We ran rev-vdW-DF2 on EtCpH adsorbed on Co/Si-terminated CoSi2(110) (EtCpH: 1-ethylcyclopentadiene) (remark: this method missed its lab check on binding energies) and found that its adsorption free energy in the harmonic approximation at 200 °C and 10 Pa is -0.06 eV, its adsorption free energy in the harmonic approximation at 300 °C and 10 Pa is 0.26 eV and its adsorption free energy in the harmonic approximation at 400 °C and 10 Pa is 0.59 eV. When Al(C2H5)3 on Al/Ir-terminated IrAl(110) is calculated with r2SCAN+rVV10//rev-vdW-DF2 (remark: the same calculation in rev-vdW-DF2 missed its lab check on binding energies; a bond is so stretched that an adsorbate may be little more than its pieces; some starts fell apart, so it may be short-lived), the adsorption free energy in the harmonic approximation at 200 °C and 10 Pa is -0.87 eV, the adsorption free energy in the harmonic approximation at 300 °C and 10 Pa is -0.57 eV and the adsorption free energy in the harmonic approximation at 400 °C and 10 Pa is -0.28 eV. We ran RPBE//rev-vdW-DF2 on CH2CO on Mo(321) (remark: the same calculation in rev-vdW-DF2 missed its lab check on binding energies) and found that its adsorption free energy in the harmonic approximation at 200 °C and 10 Pa is -0.60 eV, its adsorption free energy in the harmonic approximation at 300 °C and 10 Pa is -0.32 eV and its adsorption free energy in the harmonic approximation at 400 °C and 10 Pa is -0.04 eV. When adsorbed cyclo-C(CHCH3)CHCHCHCH on the (111) surface of rhodium is calculated with r2SCAN+rVV10//rev-vdW-DF2 (remark: the same calculation in rev-vdW-DF2 missed its lab check on binding energies; the slab's lower magnetic state isn't used), the adsorption free energy in the harmonic approximation at 200 °C and 10 Pa is -2.70 eV, the adsorption free energy in the harmonic approximation at 300 °C and 10 Pa is -2.40 eV and the adsorption free energy in the harmonic approximation at 400 °C and 10 Pa is -2.09 eV.